At the LAK level, the (11-20) surface of wurtzite InN (P63mc) (7.1 Å film) (remark: doubtful: it includes the strain energy of another functional's geometry) shows a surface energy of 1.48 J/m².
At the PBEsol level, Al3TaTi2(110) (Pmmm, no. 47) (4.6 Å thick film) shows a surface energy of 2.00 J/m².
According to SevenNet-l3i5 (machine-learned potential), W5HfN6(10-10) (P-31m, no. 162) (13.0 Å thick film) has a surface energy of 2.02 J/m².
According to PBE, Al2GaInP4(010) (Cm, no. 8) (9.9 Å thick film) has a surface energy of 0.75 J/m².
According to LDA, layered TiLiO2(11-20) (R-3m, no. 166) (8.6 Å thick film) (remark: doubtful: it includes the strain energy of another functional's geometry) has a surface energy of 2.08 J/m².
According to PET-OMat-S (machine-learned potential), the (100) surface of VWN2 (Imm2) (5.6 Å film) has a surface energy of 2.53 J/m².
According to revPBE, the (001) surface of rock-salt ScN (Fm-3m) (4.5 Å film) (remark: doubtful: it includes the strain energy of another functional's geometry) has a surface energy of 1.02 J/m².
According to PBE, the (010) surface of Hf3ZrCN (Amm2) (11.3 Å film) (remark: doubtful: it includes the strain energy of another functional's geometry) has a surface energy of 2.21 J/m².
At the PBEsol level, hexagonal palladium silicide(10-10) (5.6 Å thick film) (remark: doubtful: it includes the strain energy of another functional's geometry) shows a surface energy of 1.86 J/m².
At the PET-MAD-S 1.6 (machine-learned potential) level, Bi3Pt2Sb(0001) (R-3, no. 148) (7.9 Å thick film) shows a surface energy of 0.61 J/m².
At the PBE level, the (10-10) surface of NiMoP2 (P63/mmc) (14.5 Å film) shows a surface energy of 1.62 J/m².
At the LDA level, D022 Pd3Ta(100) (I4/mmm, no. 139) (3.9 Å thick film) (remark: doubtful: it includes the strain energy of another functional's geometry) shows a surface energy of 2.52 J/m².